DFT results

With r²SCAN (VASP), we obtain for Ca solute atom at an Al lattice site, coherent TB on (111), in cubic aluminium (Al) (Fm$\bar{3}$m, cubic) a relaxation volume (far from the fault) of 17.4 Å³.
With RPBE, we obtain for the point defect Cd$_{\mathrm{Mo}}$ in body-centered cubic molybdenum (remark: the same calculation in PBEsol missed its lab check) a relaxation volume of 3.6 Å³, a slope of the formation energy with tensile biaxial strain in the (110) plane of -62 meV/% and a slope of the formation energy with tensile strain under uniaxial stress along [100] of -28 meV/%.
Calculations on vanadium (V, which isn't a vacancy) on Ti's site in C54 TiSi2 (Fddd) with r2SCAN (remark: not checked against measurements) yield a relaxation volume of -4.8 Å³, a slope of the formation energy with tensile biaxial strain in the (001) plane of 70 meV/% and a slope of the formation energy with tensile strain under uniaxial stress along [100] of 33 meV/%.
With DD-r²SCAN, we obtain for N on O's site in HfSiO4 (I41/amd) (in its lowest form at each charge) (remark: not checked against measurements) a relaxation volume (charge 0) of 2.6 Å³.
Calculations on the v$_{\mathrm{N}}$-P$_{\mathrm{N}}$ complex in cubic boron nitride (in the lowest-energy configuration along its migration path) with r2SCAN (remark: not checked against measurements) yield a relaxation volume (charge +1, Fermi level at the valence band top) of 9.4 Å³ and a relaxation volume (charge +1, Fermi level at the conduction band bottom) of 10.0 Å³.
With r2SCAN, we obtain for the point defect Au$_{\mathrm{Si}}$ in diamond cubic elemental silicon (ground-state structure at each charge state q) (remark: the spin is unsure) a relaxation volume (charge 0) of 2.4 Å³, a slope of the formation energy with tensile biaxial strain in the (001) plane (charge 0, minimum over orientations) of -135 meV/%, a slope of the formation energy with tensile biaxial strain in the (001) plane (charge 0, maximum over orientations) of 40 meV/%, a slope of the formation energy with tensile strain under uniaxial stress along [110] (charge 0, minimum over orientations) of -107 meV/% and a slope of the formation energy with tensile strain under uniaxial stress along [110] (charge 0, maximum over orientations) of 19 meV/%.
Calculations on P_Ge at the (111) intrinsic stacking fault in cubic germanium (Ge) (Fd$\bar{3}$m, cubic) (q = 0, including its carrier, as in heavily doped material) with r²SCAN (VASP) yield a relaxation volume (far from the fault) of 2.8 Å³.
Calculations on the point defect H$_{\mathrm{i}}$ in zincblende Si$_{0.5}$Ge$_{0.5}$ (ordered alloy, lowest-energy configuration for each charge state) with r2SCAN (remark: not checked against measurements) yield a relaxation volume (charge -1, Fermi level at the valence band top) of 1.6 Å³, a relaxation volume (charge -1, Fermi level at the conduction band bottom) of 4.4 Å³, a slope of the formation energy with tensile biaxial strain in the (001) plane (charge -1, Fermi level at the valence band top) of -11 meV/%, a slope of the formation energy with tensile strain under uniaxial stress along [110] (charge -1, Fermi level at the valence band top, minimum over orientations) of -12 meV/% and a slope of the formation energy with tensile strain under uniaxial stress along [110] (charge -1, Fermi level at the valence band top, maximum over orientations) of 1 meV/%.